DFT results

1. wurtzite GaN in P6_3mc, vacancy-S pair (V_Ga–S_N), charge -1, spin 1/2, about C1 symmetry, nucleus: Ga with 4 N at 1.93 to 1.95 Å, 1.93 Å from the atom with the most spin: DFT-HSE06 (remark: the isotropic part lacks core polarization) ⁶⁹Ga isotropic hyperfine coupling -104 MHz, b(⁶⁹Ga) (axial hf term, A∥ = a + 2b) 1.15 MHz
2. beta-Ga2O3, Zr-Ca pair (Zr_Ga–Ca_Ga), charge +1, spin 1/2, on the Ga site with 6 O at a mean 2.00 Å and the Ga site with 6 O at a mean 2.00 Å, about C1 symmetry, nucleus: Ga with 6 O at 1.93 to 2.07 Å, 2.07 Å from the atom with the most spin: DFT-HSE06 (remark: the isotropic part lacks core polarization) ⁶⁹Ga isotropic hyperfine coupling -43.9 MHz, b(⁶⁹Ga) (axial hf term, A∥ = a + 2b) -0.61 MHz